DFT results

orthorhombic GaAl2As3 [Imm2], P = 6 GPa by PBEsol (remark: doubtful) -> average electron effective mass 0.31 m₀
orthorhombic ZrNbSi4 [Amm2] by PET-MAD-S 1.6 (machine-learned potential) -> formation energy per atom -0.55 eV atom⁻¹
orthorhombic HfZr3S8 [Cmmm] by revTPSS (remark: doubtful: it includes the strain energy of another functional's geometry) -> formation energy per atom -1.30 eV atom⁻¹
1T-TaSe2 [P-3m1], -2% (0001) biaxial strain by rev-vdW-DF2 -> DOS within ~0.2 eV of E_F 0.480 states/eV per atom, average electron speed at the Fermi level 5.880 10⁵ m/s, strain energy per atom 8.768 meV/atom, direction-averaged in-plane stress σ_ip (positive for tension) -3.301 GPa
triclinic Sn3Ge3Si6N16 [P1], -2.25% (010) biaxial strain by PBEsol (remark: doubtful) -> hole effective mass (harmonic mean over directions) 1.509 m₀
orthorhombic AuGaAlSb3 [Imm2] by PBEsol -> DOS within ~0.2 eV of E_F 0.379 states/eV per atom
tetragonal Pb2ZrTiO6 [I4mm], uniaxially strained by +1.6% along [001] by PBEsol -> computed direct gap E_g,dir 2.650 eV
PbSb2O6 [P-31m], +0.5% biaxial strain in the (11-20) plane by PBE -> lattice parameter a 5.383 Å, cell length c 5.495 Å, density 6.613 g/cc, mean nearest-neighbour distance 2.083 Å, min. Sb–1NN distance 2.016 Å, distance from antimony to the furthest atom in its first coordination sphere 2.021 Å [experiment: unstrained PbSb2O6 (hexagonal, P-31m): a = 5.298, c = 5.375 Å (X-ray diffraction)]